{"formula": "Ga1 O3 Si1", "sg": "P1, No. 1", "xc": "r2SCAN+rVV10", "bulk modulus [GPa]": 31}
{"formula": "Ba1 O11 V6", "sg": "Cmcm, No. 63", "xc": "r2SCAN+U", "bulk modulus [GPa]": 188}